DFT results

1. gas-phase fragmentation [Co(CO)$_{3}$(NO)]⁺ → [Co(CO)$_{2}$(NO)]⁺ + CO: ωB97M-V//ωB97X-D3(BJ) (remark: not checked against measurements; far from the other functionals; spin-contaminated) dissociation energy at 0 K 0.91 eV
2. gaseous CoBr(CO)3, name: bromotricarbonylcobalt: B2GP-PLYP-D3(BJ)//ωB97X-D3(BJ) (remark: not checked against measurements; the double hybrid and the other functionals disagree; a ground state's spin is unsure; spin-contaminated) vertical electron affinity 0.31 eV
3. polar orthorhombic (Pca21) HfO2 with Bi on 6.25% of the cation sites and compensating vacancies on 1.56% of the O sites, stress-free, one quasi-random Hf30Bi2O63 cell, uniform polarization reversal with oxygen crossing the cation planes, through Pbcm: DFT (PBEsol) (remark: the same calculation in r2SCAN+rVV10 missed its lab check; real films switch at far lower fields) intrinsic coercive field from the path's steepest slope (forward) 19.1 MV/cm, intrinsic coercive field from the path's steepest slope (backward) 16.8 MV/cm
4. gas-phase IrCl$_{2}$ fragmenting into IrCl and atomic chlorine: r²SCAN-D4//ωB97X-D3(BJ) (remark: not checked against measurements) bond dissociation energy at 0 K 4.18 eV
5. C at the coincidence interface of Cu(111) with bcc Ta(110), one solute atom per 0.78 nm², matched at 14:10 surface cells, rotated by 10.2°, Ta strained by 3.1% and -2.7%: DFT (r2SCAN) (remark: this method missed its lab check; an idealized interface, with no sites tried inside the Ta; the conductor would break within itself first) Rice-Wang change in the work of separation per solute atom (negative if embrittling) (solute on the Ta fracture surface) -0.61 eV, change in the work of separation per area (solute on the Ta fracture surface) -0.13 J/m²
6. SiI$_{4}$ on the (101) face of low-cristobalite SiO$_{2}$ bearing 4.9 single silanol groups per nm², coverage 0.61 × 10¹⁴ cm⁻², molecular state: RPBE-D3//r²SCAN+rVV10 (remark: the same calculation in r2SCAN+rVV10 missed its lab check) adsorption energy (negative if bound) -0.59 eV
7. amorphous-phase InGaZnO$_{4}$, Zn atom (bonded to 5 O at 1.91 to 2.13 Å), melt-quench model no. 6, without defects: r²SCAN with semicore states (remark: such values missed their lab check; a learned potential made the glass) quadrupole coupling C_Q of ⁶⁷Zn 19.7 MHz
8. gas-phase ligand exchange Pt(MeCp)(CH3)3 + SiH2Cl2 → Pt(MeCp)(CH3)2Cl + SiH2ClCH3: transition-state theory with Eckart tunneling on PW6B95-D3(BJ)//ωB97X-D3(BJ) (remark: not checked against measurements; part of the path wasn't followed, so the barrier may be higher) log10 of the rate constant in cm³ molecule⁻¹ s⁻¹ (100 °C, high-pressure limit) -37.3, log10 of the rate constant in cm³ molecule⁻¹ s⁻¹ (200 °C, high-pressure limit) -32.7, log10 of the rate constant in cm³ molecule⁻¹ s⁻¹ (300 °C, high-pressure limit) -29.7, log10 of the rate constant in cm³ molecule⁻¹ s⁻¹ (400 °C, high-pressure limit) -27.6
9. W5Si3 in I4/mcm, (001) top surface, current in that plane and perpendicular to [100], single crystal with fully diffuse surfaces: r²SCAN + a Boltzmann size-effect model (remark: not checked against measurements; its bulk resistivity comes from a calculation that missed its lab check) thin-film resistivity at 295 K (5 nm thick) 55.7 μΩ cm, thin-film resistivity at 295 K (10 nm thick) 50.1 μΩ cm, thin-film resistivity at 295 K (20 nm thick) 47.4 μΩ cm
10. the gas-phase dissociative electron attachment e⁻ + Ir(NH2)2 → Ir(NH2)⁻ + NH2: CCSD(T)//ωB97X-D3(BJ) (remark: not checked against measurements) thermochemical threshold energy at 0 K 2.62 eV
11. amorphous In-Zn oxide (In:Zn = 1:3): DFT (r2SCAN) (remark: a learned potential made the glass) electronic dielectric constant 4.53, density 6.03 g/cm³
12. P42/nmc tetragonal Hf$_{0.5}$Zr$_{0.5}$O$_{2}$, Ni on 9.38% of cation sites, compensating O vacancies on 4.69% of O sites, relaxed lattice parameters and positions (zero stress), one Zr$_{15}$Hf$_{14}$Ni$_{3}$O$_{61}$ SQS, no configurational averaging: DFT (r2SCAN) (remark: not checked against measurements; the tetragonal cell is distorted, and is tetragonal only on average; the atoms moved further after the cell was relaxed, which leaves some stress) mean optical permittivity 4.86
13. amorphous TiO2 with 4.1 OH per nm², reaction MoCl5 → MoCl4* + Cl* at a full inhibitor layer of acetic acid (bound by AcOH + OH* → C2H3O2* + H2O; 4.1 per nm²), less one molecule per cell,, 1.46 nm² cell: rev-vdW-DF2//r²SCAN+rVV10 (remark: not checked against measurements; one patch of a glass that a learned potential made) transition-state energy (relative to the separated reactants) -0.30 eV, activation barrier (from the adsorbed state) 0.73 eV, shift of the transition-state energy by the inhibitor (inhibited less uninhibited surface, each at its best site) 0.80 eV, reaction energy (from the separated reactants to the adsorbed products) -0.61 eV
14. the reaction RhO(chd)* → Rh(chd)* + O* on Rh(111), chd: 1,3-cyclohexadiene: rev-vdW-DF2 (remark: this method missed its lab check) activation barrier from the adsorbed reactant 0.09 eV
15. O adatom on clean Ti(0001), coverage of 0.84 nm⁻²: r²SCAN+rVV10 (remark: the slab's magnetism is unchecked; the slab's magnetism is probably much exaggerated) deformation energy of the surface 0.12 eV, interaction energy of the deformed adsorbate and surface -9.01 eV, nonlocal dispersion term of the adsorption energy -0.09 eV, zero-point energy change on adsorption 0.08 eV, highest harmonic wavenumber of the adsorbate 549 cm-1
16. the reaction TiNCl3* → TiCl3* + N* on N/Ti-terminated TiN(100): harmonic transition-state theory on RPBE//rev-vdW-DF2 log10 of the forward rate constant in s⁻¹ (200 °C) -14.4, log10 of the forward rate constant in s⁻¹ (300 °C) -9.6, log10 of the forward rate constant in s⁻¹ (400 °C) -6.2, log10 of the backward rate constant in s⁻¹ (300 °C, per site at unit coverages) 11.0